Simulation summary

W6Mo(110) slab in No. 12, 4.3-Å-thick slab
functional: r2SCAN+SOC
remark: doubtful: it includes the strain energy of another functional's geometry
surface energy: 3.60 J/m²

HfNbCN(11-20) slab in No. 187, 7.4-Å-thick slab
functional: MACE-MPA-0 (machine-learned potential)
surface energy: 1.73 J/m²

PtNiSi2(010) slab in No. 26, 17.3-Å-thick slab
functional: GGA-PBEsol
surface energy: 2.32 J/m²

zinc blende ZnS(110) slab, 3.8-Å-thick slab
functional: MACE-MPA-0 (machine-learned potential)
surface energy: 0.33 J/m²

copper(111) slab, 8.4-Å-thick slab
functional: GGA-PBEsol
surface energy: 2.03 J/m²
experiment: Cu (Fm-3m): mean surface energy = 1.72 J/m² (polycrystal)

WPt in Pmma, (001) surface, 5.0 Å film
functional: rev-vdW-DF2
remark: doubtful: it includes the strain energy of another functional's geometry
surface energy: 2.49 J/m²

nickeline (NiAs) in P63/mmc, (10-10) surface, 12.7 Å film
functional: optB88-vdW
remark: doubtful: it includes the strain energy of another functional's geometry
surface energy: 1.01 J/m²

ordered Sn0.5Ge0.5Sb(11-20) slab in No. 160, 4.8-Å-thick slab
functional: GGA-PBEsol
surface energy: 0.32 J/m²

InGaAlP3(11-20) slab in No. 156, 4.0-Å-thick slab
functional: PET-OMAD-S (machine-learned potential)
surface energy: 0.69 J/m²

YNbO4 in P2/c, (001) surface, 10.5 Å film
functional: MACE-MPA-0+D3(BJ) (machine-learned potential)
surface energy: 1.15 J/m²

MgPb in C2/m, (100) surface, 21.9 Å film
functional: PET-OMAD-S (machine-learned potential)
surface energy: 0.43 J/m²

CoCu(100) slab in No. 12, 4.1-Å-thick slab
functional: PET-OMat-S (machine-learned potential)
surface energy: 1.65 J/m²

ordered PbSe0.75Te0.25(100) slab in No. 12, 21.4-Å-thick slab
functional: revPBE
remark: doubtful: it includes the strain energy of another functional's geometry
surface energy: 0.33 J/m²

ε-cobalt monosilicide(001) slab, 4.4-Å-thick slab
functional: GGA-PBE
remark: doubtful: it includes the strain energy of another functional's geometry
surface energy: 1.84 J/m²

ReGe2 in C2/m, (100) surface, 16.0 Å film
functional: GGA-PBEsol
surface energy: 1.83 J/m²

palladium diphosphide(100) slab in No. 15, 5.9-Å-thick slab
functional: r²SCAN
surface energy: 0.99 J/m²